Formula & Case & Functional & Remark & d(Cl_ads–Cu_surf), shortest [Å] & d(O_ads–Cu_surf), shortest [Å] & d(Mo_ads–Cu_surf), shortest [Å] & Precursor Mo height relative to the top of the undisturbed layer (highest heavy atom) [Å] & q$_{Bader}$ of the adsorbed molecule [e] \\
\hline
Cu(111) (clean surface) & MoO2Cl2 adsorbed on a full inhibitor layer of ethanol (bound by EtOH → C2H5O* + ½ H2; 4.7 per nm²), less one molecule per cell,, 1.48 nm² supercell & r²SCAN+rVV10 & a better pose may have been missed; the inhibitors move aside, over an unknown barrier & 2.38 & 2.00 & 2.56 & -1.0 & -0.98 \\